Simulation summary

1. BaSrH3Cl (space group P3m1): G0W0 with the Bethe-Salpeter equation (from r²SCAN) energy of the lowest direct exciton by G0W0 and the Bethe-Salpeter equation 3.89 eV, calculated binding energy of the exciton that the optical gap counts 0.28 eV
2. ZnSe: G0W0 with the Wannier-Mott model (from r²SCAN) energy of the lowest direct exciton by G0W0 and the Bethe-Salpeter equation 2.74 eV
3. RbScS₂ (space group R3̄m, rhombohedral): G0W0 with the Bethe-Salpeter equation (from r²SCAN) energy of the lowest direct exciton by G0W0 and the Bethe-Salpeter equation 3.93 eV, calculated binding energy of the exciton that the optical gap counts 0.45 eV
4. NaMg₂PS (space group P3m1, trigonal): G0W0 with the Wannier-Mott model (from r²SCAN) energy of the lowest direct exciton by G0W0 and the Bethe-Salpeter equation 2.72 eV